Calculated properties

With LAK ΔSCF on r2SCAN geometries, we obtain for an In atom (neighbours O at 2.09, 2.13, 2.14 and 2.19 Å; H at 1.95 Å; nearest metal In at 3.15 Å; 1.95 Å from the defect) at an O vacancy holding two H (charge +2; as one H on metal and a hydroxyl; the missing O was bonded to 3 In and 1 Zn; nearest metals In at 2.1 Å, In at 2.3 Å, Zn at 2.3 Å, In at 2.6 Å and Ga at 3.3 Å) in amorphous In-Ga-Zn oxide (In:Ga:Zn = 4:1:1) (remark: not checked against measurements; a learned potential made the glass; without the cell's charged background, about 0.2 eV higher per unit of positive charge) an In 3d chemical shift in binding energy, referenced to the average of all In sites in the defect-free film of 0.37 eV.

Calculations on an In atom (with a share of the trapped electrons; neighbours O at 2.13, 2.21, 2.28 and 2.43 Å; H at 2.22 Å; nearest metal In at 2.73 Å; 1.96 Å from the defect) at an O vacancy holding one H (charge -1; as H on metal; the missing O was bonded to 3 In and 1 Ga; nearest metals In at 2.0 Å, Ga at 2.1 Å, In at 2.2 Å, In at 2.2 Å and Zn at 3.3 Å) in amorphous In-Ga-Zn oxide (In:Ga:Zn = 3:1:2) with HSE06 ΔSCF on r2SCAN geometries (remark: not checked against measurements; a learned potential made the glass; it may ionize in a larger cell; metals trap two of the electrons, and in HSE06 such forms are almost never as stable as charge +1; without the cell's charged background, about 0.2 eV higher per unit of positive charge) yield an In 3d chemical shift in binding energy, referenced to the average of all In sites in the defect-free film of -0.53 eV.

Calculations on an In atom (with a share of the trapped electrons; neighbours O at 2.17, 2.31 and 2.47 Å; nearest metal Ga at 2.87 Å; 1.45 Å from the defect) at an O vacancy with one H 2.0 Å away (charge -1; as H on metal; the missing O was bonded to 1 In and 2 Ga; the metals nearest to the vacant site are In at 1.5 Å, Ga at 2.0 Å, Ga at 2.6 Å, Zn at 3.3 Å and Ga at 3.4 Å) in amorphous phase of In-Ga-Zn-O with 2:3:1 cation stoichiometry with LAK ΔSCF on r2SCAN geometries (remark: not checked against measurements; a learned potential made the glass; it may ionize in a larger cell; metals trap two of the electrons, and in HSE06 such forms are almost never as stable as charge +1; without the cell's charged background, about 0.2 eV higher per unit of positive charge) yield an In 3d chemical shift in binding energy, referenced to the average of all In sites in the defect-free film of -0.70 eV.

With HSE06 ΔSCF on r2SCAN geometries, we obtain for an In atom (neighbours O at 2.04, 2.11, 2.23, 2.23 and 2.36 Å; H at 1.78 Å; nearest metal Ga at 3.09 Å; 1.78 Å from the defect) at interstitial H (charge -1; as H on metal; nearest metals In at 1.8 Å, In at 2.2 Å, Zn at 2.8 Å, In at 3.2 Å and Ga at 3.4 Å) in amorphous phase of In-Ga-Zn-O with 3:2:1 cation stoichiometry (remark: not checked against measurements; a learned potential made the glass; usually not the lowest form at this charge; without the cell's charged background, about 0.2 eV higher per unit of positive charge) an In 3d chemical shift in binding energy, referenced to the average of all In sites in the defect-free film of -0.83 eV.

Calculations on an In atom (with a share of the trapped electrons; neighbours O at 2.08, 2.16 and 2.19 Å; H at 2.24 Å; nearest metal Zn at 2.56 Å; 1.97 Å from the defect) at an O vacancy with one H 3.7 Å away (charge -1; as H on metal; the missing O was bonded to 2 In and 2 Zn; the metals nearest to the vacant site are Zn at 1.8 Å, In at 2.0 Å, Zn at 2.3 Å, In at 2.7 Å and In at 3.4 Å) in amorphous phase of In-Ga-Zn-O with 5:1:6 cation stoichiometry with HSE06 ΔSCF on r2SCAN geometries (remark: not checked against measurements; a learned potential made the glass; it may ionize in a larger cell; metals trap two of the electrons, and in HSE06 such forms are almost never as stable as charge +1; without the cell's charged background, about 0.2 eV higher per unit of positive charge) yield an In 3d chemical shift in binding energy, referenced to the average of all In sites in the defect-free film of -0.81 eV.

Calculations on an In atom (with a share of the trapped electrons; neighbours O at 2.20, 2.26, 2.30 and 2.53 Å; nearest metal Zn at 2.80 Å; 2.45 Å from the defect) at interstitial H (charge -1; as a hydroxyl; nearest metals In at 2.4 Å, In at 2.7 Å, In at 2.7 Å, In at 2.8 Å and Zn at 2.8 Å) in a-InZnO (In:Zn = 2:1) with r2SCAN ΔSCF (remark: not checked against measurements; a learned potential made the glass; the structure isn't a minimum in HSE06; it may ionize in a larger cell; metals trap two of the electrons, and in HSE06 such forms are almost never as stable as charge +1; without the cell's charged background, about 0.2 eV higher per unit of positive charge) yield an In 3d chemical shift in binding energy, referenced to the average of all In sites in the defect-free film of -0.04 eV.

Calculations on an In atom (neighbours O at 2.08, 2.11, 2.17, 2.18, 2.26 and 2.28 Å; nearest metal In at 3.09 Å; 2.71 Å from the defect) at interstitial H (charge +1; as a hydroxyl; nearest metals In at 2.7 Å, In at 2.8 Å, Zn at 2.9 Å, Zn at 2.9 Å and Ga at 3.1 Å) in amorphous phase of In-Ga-Zn-O with 1:1:2 cation stoichiometry with r2SCAN ΔSCF (remark: not checked against measurements; a learned potential made the glass; without the cell's charged background, about 0.2 eV higher per unit of positive charge) yield an In 3d chemical shift in binding energy, referenced to the average of all In sites in the defect-free film of -0.29 eV.

Calculations on an In atom (with a share of the trapped electrons; neighbours O at 2.12, 2.13, 2.21 and 2.27 Å; nearest metal In at 2.83 Å; 1.78 Å from the defect) at an O vacancy with one H 3.5 Å away (charge -1; as H on metal; the missing O was bonded to 3 In and 1 Ga; the metals nearest to the vacant site are In at 1.6 Å, In at 1.8 Å, In at 2.2 Å, Zn at 3.5 Å and Ga at 3.6 Å) in InGaZnO$_{4}$ with an amorphous structure with HSE06 ΔSCF on r2SCAN geometries (remark: not checked against measurements; a learned potential made the glass; metals trap two of the electrons, and in HSE06 such forms are almost never as stable as charge +1; without the cell's charged background, about 0.2 eV higher per unit of positive charge) yield an In 3d chemical shift in binding energy, referenced to the average of all In sites in the defect-free film of -0.13 eV.

With r2SCAN ΔSCF, we obtain for a metal with a share of the trapped electrons at an O vacancy (charge 0) in a-InGaO (In:Ga = 1:5) (remark: not checked against measurements; a learned potential made the glass; some sites include a lasting rearrangement of the glass) a ΔE$_{B}$(In 3d) relative to the In average in the defect-free film (mean of 11 sites where the atom is In) of -0.34 eV, a lowest shift in In 3d core-electron binding energy (ΔCEBE) among 11 indium sites, measured from the indium mean in the defect-free film of -0.68 eV, a ΔBE(In 3d) relative to the In mean in the defect-free film (max of 11 In sites) of 0.02 eV, a 1σ width of the In 3d core-level shift (CLS) distribution for the 11 sites where that species is In of 0.24 eV, a ΔE$_{B}$(In 3d) relative to the In average in the defect-free film (mean of the 7 sites coordinated to 4 O) of -0.33 eV and a ΔE$_{B}$(In 3d) relative to the In average in the defect-free film (mean of the 3 sites coordinated to 5 O) of -0.49 eV.

With LAK ΔSCF on r2SCAN geometries, we obtain for an In atom (with a share of the trapped electrons; neighbours O at 2.13, 2.20 and 2.30 Å; nearest metal In at 2.93 Å; 3.19 Å from the defect) at interstitial H (charge -1; as a hydroxyl; nearest metals Ga at 2.6 Å, Ga at 2.7 Å, In at 2.7 Å, In at 2.8 Å and In at 3.2 Å) in amorphous phase of In-Ga-Zn-O with 3:1:1 cation stoichiometry (remark: not checked against measurements; a learned potential made the glass; metals trap two of the electrons, and in HSE06 such forms are almost never as stable as charge +1; without the cell's charged background, about 0.2 eV higher per unit of positive charge) an In 3d chemical shift in binding energy, referenced to the average of all In sites in the defect-free film of -0.11 eV.

Calculations on an In atom (bonded to 4 O at 1.99 to 2.42 Å and 1 N at 2.17 Å; bonded to the added N; 0.5 Å into the amorphous SiO2 from the interface) at an O vacancy with added N (charge -1; at the interface) in a stack of a-SiO$_{2}$/a-InGaZnO$_{4}$ stack with HSE06 ΔSCF (remark: atoms' shifts narrowly missed their lab check; one small model of the interface; includes a wider rearrangement of the stack) yield an In 3d core-level shift relative to the same atom in the defect-free structure of -0.03 eV.

With HSE06 ΔSCF on r2SCAN geometries, we obtain for an In atom (with a share of the trapped electrons; neighbours O at 2.16, 2.19, 2.22 and 2.28 Å; nearest metal In at 2.95 Å; 2.94 Å from the defect) at interstitial H (charge -1; as a hydroxyl; nearest metals In at 2.4 Å, In at 2.5 Å, In at 2.7 Å, In at 2.9 Å and Ga at 3.2 Å) in amorphous In-Ga-Zn oxide (In:Ga:Zn = 10:1:1) (remark: not checked against measurements; a learned potential made the glass; it may ionize in a larger cell; metals trap two of the electrons, and in HSE06 such forms are almost never as stable as charge +1; includes a lasting rearrangement of the glass; without the cell's charged background, about 0.2 eV higher per unit of positive charge) an In 3d chemical shift in binding energy, referenced to the average of all In sites in the defect-free film of -0.51 eV.